Simulation summary

Ag2HgSnTe3S (Cm) by r2SCAN+rVV10 -> K 39.8 GPa
Cu3Au8Al2 (C2/m) by DFT (r2SCAN) -> shortest Cu–Cu bond length 2.45 Å, NN Au–Al separation 2.51 Å, NN Cu–Au separation 2.53 Å
TlAg6O8(NO3) (Fmm2) by DFT (r2SCAN) -> Re ε_r at 633 nm wavelength 9.5, Im(ε) at 633 nm 3.8
IrPd3B2 (Pm) by DFT (r2SCAN) -> Re ε_r at 633 nm wavelength 1.4, Im(ε) at 633 nm 18